{"compound": "(010) SrSb2 surface", "space_group": "P2_1/m", "system": "6.5 Å slab", "method": "PET-MAD-S 1.6 (machine-learned potential)", "surface energy [J/m2]": 0.64}
{"compound": "AlCuPt2", "space_group": "P4/mmm", "system": "Co_Cu center, substitution level 1/8", "method": "PBEsol+DMFT", "max. long-lived d moment (PM state) [μ_B]": 1.503, "largest instantaneous d-electron local moment [μ_B]": 1.806}
{"compound": "(10-10) AgW6 surface", "space_group": "R-3", "system": "10.3 Å slab", "method": "optB88-vdW", "work function Φ [eV]": 4.85}
{"compound": "Cs4CrTe4", "space_group": "I-42m", "system": "(110) surface, 21.2 Å film", "method": "DFT (r2SCAN)", "net magnetic moment μ [μB per atom]": 0.22}
{"compound": "RuMoTaTi", "space_group": "F-43m", "method": "HSEsol", "N(E) within ~0.4 eV of EF [states/eV per atom]": 0.585}
{"compound": "(11-20) AlInPSb surface", "space_group": "R3m", "system": "4.2 Å slab", "method": "DFT-LDA", "remark": "doubtful: it includes the strain energy of another functional's geometry", "surface energy [J/m2]": 0.44}
{"compound": "Ca2Cu3Ge", "space_group": "P63/mmc", "system": "Ga substituting for Ge, 1 in 6", "method": "DFT (PBEsol)", "N(E) within ~0.4 eV of EF [states/eV per atom]": 0.397}
{"compound": "CaCo6Sb4", "space_group": "P-6m2", "system": "Ge substituting for Sb (9-fold site), 1 in 12", "method": "DFT (PBEsol)", "N(E) within ~0.4 eV of EF [states/eV per atom]": 0.827, "spin polarization near the Fermi level [%]": -5.10}
{"compound": "Ta2Hf3C5", "space_group": "C2/m", "system": "V_Hf^0 center (site 1 of 2), 30 atoms per supercell, pure elements as reference", "method": "hybrid DFT (HSE06)", "remark": "doubtful: it includes the strain energy of another functional's geometry", "formation energy [eV]": 6.87}
{"compound": "TaZr2Ge6", "space_group": "C222", "method": "DFT (PBEsol)", "remark": "without LO-TO splitting", "ω_max(Γ) [cm-1]": 258}
{"compound": "Pd2Si (palladium silicide)", "space_group": "Fm-3m", "system": "(111)-oriented surface, 13.1 Å slab", "method": "HISS", "remark": "doubtful: it includes the strain energy of another functional's geometry", "surface energy [J/m2]": 0.82}
{"compound": "(111) L12-ordered Pt3Cr surface", "system": "4.5 Å slab", "method": "hybrid DFT (HSE06)", "computed band-gap energy [eV]": 0.00}
{"compound": "CrIr2Rh", "space_group": "Amm2", "system": "neutral Cr vacancy (site 1 of 2), 32-atom cell", "method": "r2SCAN+rVV10", "N(E) within ~0.4 eV of EF [states/eV per atom]": 0.913, "spin polarization near the Fermi level [%]": 29.94, "net spin magnetisation per cell [μ_B]": 8.067, "maximum local spin moment [μ_B]": 2.441}
{"compound": "(101) In4ZnPd surface", "space_group": "P4/mmm", "system": "3.7 Å slab", "method": "r2SCAN+SOC", "remark": "doubtful", "work function Φ [eV]": 4.13}
{"compound": "(101) AlAu8 surface", "space_group": "I4/mmm", "system": "7.2 Å slab", "method": "HSEsol", "remark": "doubtful: it includes the strain energy of another functional's geometry", "surface energy [J/m2]": 1.21}
{"compound": "Ba3SiGe2O9", "space_group": "R-3m", "method": "DFT-LDA", "average electron effective mass [m₀]": 0.33}
{"compound": "TaSnSe2", "space_group": "P-6m2", "system": "(11-20) surface, 5.1 Å film", "method": "DFT (PBEsol)", "work function Φ [eV]": 4.64}
{"compound": "HfY4N5", "space_group": "I4/m", "system": "P_N center (next to 2 Hf and 4 Y), substitution level 1/15", "method": "DFT (r2SCAN)", "N(E) within ~0.4 eV of EF [states/eV per atom]": 0.141}
{"compound": "Ni6Au4PdMn", "space_group": "Pmm2", "method": "DFT (PBEsol)", "remark": "doubtful", "net magnetic moment μ [μB per atom]": 0.53}
{"compound": "Ti8C3N2", "space_group": "C2/m", "method": "DFT (PBEsol)", "remark": "without LO-TO splitting", "ω_max(Γ) [cm-1]": 711}
{"compound": "ordered Ta0.75Nb0.25W", "space_group": "Pmmm", "method": "HSE03", "N(E) within ~0.4 eV of EF [states/eV per atom]": 0.684}
{"compound": "TaRb2SCl5", "space_group": "I4mm", "system": "Sb_S center, substitution level 1/4", "method": "DFT (PBEsol)", "substitutional energy [eV]": 3.71}
{"compound": "Mg2BeTe2Se", "space_group": "Cm", "method": "DFT (PBEsol)", "direction-averaged hole mass mh (harmonic mean) [m₀]": 0.447}
{"compound": "WZrBaN4", "space_group": "P2_1/m", "system": "V_N^0 center (site 2 of 3), 28 atoms per supercell, pure elements as reference", "method": "DFT (PBEsol)", "formation energy [eV]": 3.36}
{"compound": "rutile-type zirconia", "space_group": "P4_2/mnm", "method": "DFT (PBEsol)", "direction-averaged hole mass mh (harmonic mean) [m₀]": 1.943}
{"compound": "NbSi7C8", "space_group": "P-4m2", "system": "Ge_Si center (site 3 of 3), substitution level 1/14", "method": "r2SCAN+SOC", "N(E) within ~0.4 eV of EF [states/eV per atom]": 0.262}
{"compound": "Hf6CuAs2", "space_group": "P-62m", "system": "(10-10) surface, 19.0 Å film", "method": "DFT (r2SCAN)", "average distance from each atom to its closest neighbor [Å]": 2.714, "geometric slab thickness excluding atomic radii [Å]": 17.46, "separation of the closest pair of atoms [Å]": 2.582}
{"compound": "Sb2Se2Te", "space_group": "R-3m", "system": "antimony-site lutetium, 1 in 14", "method": "rVV10", "substitutional energy [eV]": -3.22}
{"compound": "(11-20) YH2Cl surface", "space_group": "P6/mmm", "system": "7.6 Å slab", "method": "DFT (PBEsol)", "computed Eg (direct) [eV]": 1.614}
{"compound": "(111) MnRb2I6 surface", "space_group": "Fm-3m", "system": "6.4 Å slab", "method": "DFT (r2SCAN)", "average distance from each atom to its closest neighbor [Å]": 2.952, "geometric slab thickness excluding atomic radii [Å]": 3.175, "separation of the closest pair of atoms [Å]": 2.721}
{"compound": "InAsO4", "space_group": "Cmcm", "system": "neutral In vacancy, 36-atom cell", "method": "PBEsol+D3", "net spin magnetisation per cell [μ_B]": 3, "maximum local spin moment [μ_B]": 0.654}
{"compound": "W3V2C2N3", "space_group": "P3m1", "method": "DFT (PBEsol)", "N(E) within ~0.4 eV of EF [states/eV per atom]": 0.257}